[HISS] monoclinic CuNi3Sn3 (space group Cm), cell parameters taken from AuNi3Sn3: density of states N(E) averaged over approximately E_F ± 0.2 eV = 0.323 states/eV per atom
[r2SCANh] rhombohedral BaCdPCl (space group R3m), cell parameters taken from BaSrPCl: theoretical minimum direct energy gap = 1.877 eV
[r2SCAN+D3(BJ)] trigonal W2SnS6 (space group P3m1), -1% (0001) biaxial strain: strain energy E_s = 3.551 meV atom⁻¹, direction-averaged in-plane stress σ_ip (positive for tension) = -2.901 GPa
[hybrid DFT (HSE06)] Mg2RuH6 (space group Fm-3m), at 6 GPa (remark: doubtful: two programs disagree under PBEsol): reciprocal of the direction-averaged inverse hole effective mass = 0.886 m₀